Rb2Sn2O3 (No. 166)
functional: HSE06
computed widest gap near the Fermi level: 2.088 eV
computed gap between filled and empty levels: 2.088 eV

Si5C3 (No. 215), neutral Si on the C site (Si(C)), 32-atom cell, Si-rich
functional: r2SCAN
formation energy: 1.3 eV

C54 titanium digermanide(001) surface (No. 70), 10.9 Å film
functional: PBEsol
surface energy: 1.8 J/m²

ScGaAl2N4 (No. 8)
functional: PBE
volume: 12 Å³ per atom

LaPt5 (No. 191), neutral Pt interstitial (Pt(i)), 36-atom cell, La-rich
functional: r2SCAN
remark: doubtful
formation energy: 2.4 eV

MgZn3O4 (No. 8)
functional: r2SCAN
lattice constant a: 21.50 Å
lattice constant b: 3.254 Å
lattice constant c: 5.612 Å
density: 4.981 g/cm³
mean distance to the nearest neighbour: 1.969 Å
β of the conventional cell: 105.1 °

CdBiO2Cl (P21/m), sheet, 2 layers
functional: PBE+D3(BJ)
electron affinity: 4.0 eV

Ac2O2BrCl (No. 99), I-for-Cl substitution (I(Cl)), 1 in 4
functional: PBEsol
substitution energy: 1.2 eV